Calculated properties

formula  space group  theory  calculated band-gap energy [eV]
Sn<sub>2</sub>Y<sub>4</sub>C  I4/mmm  HSE06  0.00
CaSr<sub>2</sub>Sb<sub>2</sub>  P-3m1  HSE06  0.89
Np<sub>2</sub>ScRb<sub>3</sub>Te<sub>6</sub>  C2/m  r²SCAN+rVV10  0.71
MoCrO<sub>4</sub>  C2/c  HSE06  1.97